DFT results

| formula | symmetry | theory | electronic DOS in a window of about ±0.2 eV centered on the Fermi energy [states/eV per atom] | spin polarisation of the electronic states near the Fermi level [%] | maximum local spin moment [μ_B] |
|---|---|---|---|---|---|
| intermetallic CuNi5Zn2 | I4/mmm | HSEsol | 0.381 | -52.34 | 0.828 |